Simulation summary

compound  symmetry  system  method  result  expt.
Au3BO3  R-3c  -  r2SCAN  bulk modulus 89 GPa  -
tetragonal Sb2O3  No. 137  -  PBE  energy of formation -1.24 eV/atom  Sb2O3 (phase not stated): formation enthalpy -164.9 kcal/mol (298 K)
orthorhombic YbBrCl  No. 62  -  HSE06  calculated least direct gap 3.32 eV  -
monoclinic LiMnCrO3  No. 5  -  r2SCAN+U  net moment 0.50 μB/atom  -
hexagonal Cr4AlGeC2  No. 187  -  r2SCAN  bulk modulus 116 GPa  -
rhombohedral Mn3Fe2GeO8  No. 160  -  HSE06  band gap by HSE06 1.25 eV  -
hexagonal LaNi2  No. 191  -  PBE  bulk modulus 87 GPa  -
triclinic CrVBO7  No. 1  ISPIN = 1  r2SCAN+U  energy of formation -2.05 eV/atom  -